First-principles data

* Ag3Ir7S12 in C2/m: HSE06 heat of formation -0.45 eV atom⁻¹
* Pb₂P₃O₁₀ in Cm: r2SCAN+rVV10 heat of formation -2.08 eV atom⁻¹